First-principles data

amorphous Al2O3 with a surface OH density of 7.2 nm⁻², Cl atom (bonded to Hf, and to Al of the surface) of intact adsorbed HfCl4, coverage = 0.90/nm2 by r2SCAN ΔSCF on r2SCAN+rVV10 geometries (remark: its lab check passed, but had no case like this; one small patch, and a learned potential made the glass; the surface is metastable, as it has a lower form; a bond of the surface opens) -> chlorine 2p3/2 ionisation energy referred to the adsorbate-free surface's vacuum level after calibration against a single measured line 203.75 eV
bare Mo(110) surface, Cl atom (in AlCl; bonded to Al) of reacted AlCl3 (split into AlCl (on Mo) and 2 × Cl (on Mo)), coverage = 0.89/nm2 by RPBE ΔSCF on r2SCAN+rVV10 geometries (remark: its lab check passed, but had no case like this; other products may be lower; a charge-transfer final state, so the main line may lie higher) -> binding energy of the Cl 2p3/2 photoemission line (zero at the Fermi level, calibrated using one measured line) 198.75 eV
bare, unpassivated (101) surface of the anatase polymorph of TiO2, Cl atom (bonded to Ti of the surface) of reacted SiMe3Cl (split into C3H9Si (on O) and Cl (on Ti)), coverage = 0.86/nm2 by PBEsol ΔSCF on r2SCAN+rVV10 geometries (remark: its lab check passed, but had no case like this; other products may be lower) -> chlorine 2p3/2 ionisation energy referred to the adsorbate-free surface's vacuum level after calibration against a single measured line 203.22 eV
bare Ir(111) surface, Cl atom (bonded to 3 Ir of the surface) of reacted WOCl4 (split into Cl3OW (on Ir) and Cl (on Ir)), coverage = 0.98/nm2 by RPBE ΔSCF on r2SCAN+rVV10 geometries (remark: its lab check passed, but had no case like this; other products may be lower) -> binding energy of the Cl 2p3/2 photoemission line (zero at the Fermi level, calibrated using one measured line) 198.80 eV
hydroxylated m-HfO2(-111) with terminal and bridging OH coverages of 2.3 and 2.3 nm⁻², Cl atom (bonded to Cl; accepting an H bond from O) of intact adsorbed Cl2, coverage = 0.76/nm2 by PBEsol ΔSCF on r2SCAN+rVV10 geometries (remark: its lab check passed, but had no case like this; less sure, as electrons probably drifted into a level that the hole pulls down) -> chlorine 2p3/2 ionisation energy referred to the adsorbate-free surface's vacuum level after calibration against a single measured line 204.54 eV
Si0.5Ge0.5(100)-(2×1) with the dangling bond of every dimer atom saturated by one H, Cl atom (in Cl3Hf; bonded to Hf; one of 3 alike) of the adsorbed product of the step Si-H* + HfCl4 → Si-HfCl3* + HCl, coverage = 0.82/nm2 by PBEsol ΔSCF on r2SCAN+rVV10 geometries (remark: its lab check passed, but had no case like this; one random arrangement of the alloy; the product may have lower forms) -> chlorine 2p3/2 ionisation energy referred to the adsorbate-free surface's vacuum level after calibration against a single measured line 204.28 eV
bare NiSi (010) substrate (Pnma axes, b < a, c), Cl atom (bonded to B, and to Si of the surface) of intact adsorbed BCl3, coverage = 0.89/nm2 by r2SCAN ΔSCF on r2SCAN+rVV10 geometries (remark: its lab check passed, but had no case like this; the thin slab distorts; the surface is metastable, as it has a lower form; at best metastable, as a reacted form is lower) -> binding energy of the Cl 2p3/2 photoemission line (zero at the Fermi level, calibrated using one measured line) 199.44 eV
clean (110) surface of NiAl, Cl atom (in Cl2Ga; bonded to Ga) of reacted GaCl3 (split into Cl2Ga (on Al and Ni) and Cl (on Al and Ni)), coverage = 1.08/nm2 by RPBE ΔSCF on r2SCAN+rVV10 geometries (remark: its lab check passed, but had no case like this; other products may be lower) -> binding energy of the Cl 2p3/2 photoemission line (zero at the Fermi level, calibrated using one measured line) 198.54 eV